Calculated properties

## Zr3IrZnNiAl3 (P-6, no. 174)
TPSS results
volume: 17 Å³/atom

## Sc2MnOs2Sn intermetallic (P-3m1, no. 164)
r2SCAN meta-GGA results
density of states within about 0.2 eV of the Fermi level: 0.280 states/eV per atom
spin polarisation near the Fermi level: 18.03 %
largest spin moment on one atom: 3.832 μB

## Y4MgAg intermetallic (P4/mmm, no. 123)
AM05 results
formation energy: -0.1 eV/atom

## Cd2MgSTe2 (Cm, no. 8)
r2SCAN meta-GGA results
electron effective mass: 0.16 m_e